{"formula": "YAl3Si2O10", "sg": "Pnn2", "xc": "r2SCAN", "remark": "doubtful", "hole mass (harmonic mean over directions) [m_e]": 2.514}
{"formula": "Cs3Ag3Sb2", "sg": "R-3m", "xc": "PBEsol", "hole mass (harmonic mean over directions) [m_e]": 0.669, "shear modulus (Hill average) [GPa]": 6.94, "Young's modulus (Hill average) [GPa]": 18.46, "elastic constant C11 [GPa]": 27.70, "elastic constant C12 [GPa]": 11.48}